First-principles data

Q: What does r2SCAN+rVV10 give for the reaction [C6H6N]* + NiCp2 → C5H5* + [C6H6N]Ni(C5H5) (NiCp2 = bis(cyclopentadienyl)nickel) at a full inhibitor layer of aniline (bound by aniline → C6H6N* + ½ H2; 4.5 per nm²) on TiN(100) (clean surface) (slab cell with a surface area of 1.78 nm²) (remark: not checked against measurements; a structure isn't fully relaxed; from a constrained structure, not a true saddle; its electronic state is in doubt)?
A: The activation barrier relative to the adsorbed state is 4.29 eV.

Task: estimate the optB88-vdW//r2SCAN+rVV10 result for the reaction Si-H* + HfCp(NMe2)3 → Si-NMe2* + HfH(C5H5)(NMe2)2 (HfCp(NMe2)3 = (cyclopentadienyl)tris(dimethylamido)hafnium) on β-Si3N4(0001) with 6.0 Si-H and 6.0 NH per nm² (1.50 nm² cell) (remark: r2SCAN+rVV10 missed its lab check on barriers).
Answer: activation barrier relative to the adsorbed state 1.77 eV and energy of the transition state with respect to the separated reactants 0.84 eV

Q: What does ωB97M-V//r2SCAN+rVV10 give for the reaction O-H* + HfCp(NMe2)3 → O-Hf(C5H5)(NMe2)2* + HNMe2 (HfCp(NMe2)3 = (cyclopentadienyl)tris(dimethylamido)hafnium) on hydroxyl-covered (-111) face of monoclinic-phase HfO2 with 2.3 singly coordinated and 2.3 bridging OH species per nm² (slab cell with a surface area of 1.31 nm²) (remark: r2SCAN+rVV10 missed its lab check on barriers; a lower path may exist)?
A: The activation barrier relative to the adsorbed state is 0.38 eV and the energy of the transition state with respect to the separated reactants is -1.26 eV.

Task: estimate the r2SCAN+rVV10 result for the reaction MoCl5 → MoCl4* + Cl* at a full inhibitor layer of FC6H4NH2 (bound by FC6H4NH2 → C6H5NF* + ½ H2; 2.6 per nm²), less one molecule per cell, on clean (110) facet of Mo (slab cell with a surface area of 1.54 nm²) (remark: not checked against measurements; its electronic state is in doubt).
Answer: activation barrier relative to the adsorbed state 0.13 eV

Q: What does optB88-vdW//r2SCAN+rVV10 give for the reaction Si-H* + Ru(tmm)(CO)3 → Si-Ru(CO)3(tmm·H)* (Ru(tmm)(CO)3 = tricarbonyl(trimethylenemethane)ruthenium) on silicon (100)-(2×1) surface in which every dimer carries one NH2 group and one hydrogen atom (NH2 always on the same side of the row) (slab cell with a surface area of 1.18 nm²) (remark: r2SCAN+rVV10 missed its lab check on barriers; from a constrained structure, not a true saddle)?
A: The activation barrier relative to the adsorbed state is 1.75 eV and the energy of the transition state with respect to the separated reactants is 1.12 eV.

Q: What does RPBE//r2SCAN+rVV10 give for the reaction Ru(EtCp)2 → C14H17Ru* + H* (by C-H scission, with the H going to the surface's O; Ru(EtCp)2 = bis(ethylcyclopentadienyl)ruthenium) on 0.50 ML O/W(110) in the (2×1) phase (3-fold hollow sites) (slab cell with a surface area of 1.13 nm²) (remark: r2SCAN+rVV10 missed its lab check on barriers)?
A: The activation barrier relative to the adsorbed state is 0.91 eV and the energy of the transition state with respect to the separated reactants is 1.40 eV.

Q: What does optB88-vdW//r2SCAN+rVV10 give for the reaction Si(NCO)4 → SiC4N4O4(CH3)* (in which the surface's Si-C bond parts, with what it took from the surface in brackets) on methylated a-SiO2 representing SiOCH, with surface densities of 2.8 nm⁻² for Si-CH3 and 1.4 nm⁻² for OH (slab cell with a surface area of 1.45 nm²) (remark: r2SCAN+rVV10 missed its lab check on barriers; one patch of a glass that a learned potential made; the slab may have a lower form)?
A: The activation barrier relative to the adsorbed state is 2.83 eV and the energy of the transition state with respect to the separated reactants is 1.78 eV.

Task: estimate the rev-vdW-DF2//r2SCAN+rVV10 result for the reaction C5H7N2* + H2 → IMe + H* at a full inhibitor layer of 1,3-dimethylimidazol-2-ylidene (bound by IMe → C5H7N2* + ½ H2; 3.8 per nm²) on bare Ru(0001) (1.57 nm² cell) (remark: r2SCAN+rVV10 missed its lab check on layers' densities and losses; a barrierless path may exist; the saddle may be that of another motion).
Answer: activation barrier relative to the adsorbed state 0.49 eV, energy of the transition state with respect to the separated reactants 0.43 eV and largest barrier from a minimum on the path itself 0.57 eV